{"compound": "Hf5ZrN4", "space_group": "Pmmm", "method": "r²SCAN", "density [g/cm³]": 12.28, "energy above competing phases [meV/atom]": 54, "cohesive energy [eV/atom]": 7.22, "states at Fermi level [per eV per atom]": 0.39}